| crystal | symmetry | case | theory | remark | result | experimental value |
|---|---|---|---|---|---|---|
| LiOH | #160 | - | PBE+D3 | - | ΔE (vs. Cmcm phase) -10.31 meV/atom | - |
| cubic diamond (C) | - | - | LDA (VWN) | - | hole conductivity effective mass (directional harmonic mean) 0.348 m_e | hole mass 1.1 m_e (diamond, 300 K) |
| LuScSi<sub>2</sub>O<sub>7</sub> | #5 | at 8 GPa | PBEsol | - | cell volume per atom 11.4 Å3/atom | - |
| infinite-layer CaCoO<sub>2</sub> | #123 | +1.6% strain along the [100] axis, no transverse cell relaxation | PBE | - | magnetic moment per atom 0.52 μ_B/atom | - |
| ordered CdS<sub>0.5</sub>Se<sub>0.5</sub> | #31 | - | PET-OMAD-S (machine-learned potential) | - | cell volume per atom 26.4 Å3/atom | - |
| BaWO<sub>3</sub> | #221 | - | LDA | doubtful: it includes the strain energy of another functional's geometry | formation energy -2.76 eV/atom | - |
| Al<sub>2</sub>Sc<sub>5</sub>N<sub>7</sub> | #119 | - | MACE-MPA-0 (machine-learned potential) | - | compression modulus 153 GPa | - |
| elpasolite cesium silver indium chloride | - | uniaxial [111] strain of +2%, laterally clamped | mBJ | - | theoretical bandgap energy 2.31 eV | - |
| ZrMoN<sub>2</sub> | #187 | ε<sub>biax</sub> = +1% in the (0001) plane, all other strains zero | vdW-DF-cx | - | frequency of the lowest Γ-point optical mode (negative values denote imaginary frequencies) 134.4 cm^-1 | - |
| Sr<sub>2</sub>HfTaO<sub>6</sub> | #12 | - | r2SCAN | doubtful: it includes the strain energy of another functional's geometry | formation energy -3.42 eV/atom | - |
| RhCo<sub>2</sub>Ni | #123 | - | PET-OMat-S (machine-learned potential) | - | compression modulus 123 GPa | - |
| W<sub>3</sub>Ag | #10 | - | PET-OMat-S (machine-learned potential) | - | G<sub>VRH</sub> 67.13 GPa; Hill-averaged Young's modulus 183.4 GPa; ν<sub>VRH</sub> 0.366; v<sub>L</sub> (polycrystal) 4.367 km/s; speed of sound (shear waves, polycrystal) 2.007 km/s; elastic Debye temperature θ<sub>D</sub> 264.9 K | - |